Calculated properties

crystal, symmetry, system, method, remark, result
Mn6PtNiN2, P4/mmm, +1.2% biaxial strain in the (001) plane, DFT-LDA, -, ε⊥ (normal to the (001) plane) -0.551 %
lithium selenide (Li2Se), #225, under an applied pressure of 4 GPa, GW (G₀W₀@PBE), -, calculated minimum direct band gap 5.543 eV
ZrMoCo6 intermetallic, #25, -, DFT (PBEsol), -, net spin moment 0.46 μ_B/atom
Zr8CN7, #12, -, DFT (PBE), -, formation energy per atom -1.65 eV atom⁻¹
sodium copper telluride (NaCuTe), #129, -, DFT-LDA, -, me* 0.10 mₑ
sodium antimonide (NaSb), #123, "+2% equibiaxial strain in (001), other strain components zero", PET-OMat-S (machine-learned potential), -, lowest q = 0 optical phonon frequency ν_opt (minus sign if imaginary) 99.58 1/cm
SiGe, Cm, +3% uniaxial strain along [100], DFT (PBEsol), -, maximum first-shell Ge–neighbour separation r_max 2.504 Å; average lateral strain -0.570 %
Co3Fe intermetallic, #12, ε_biax = -2.4% in the (001) plane, DFT (PBEsol), doubtful, elastic strain energy 14.37 meV per atom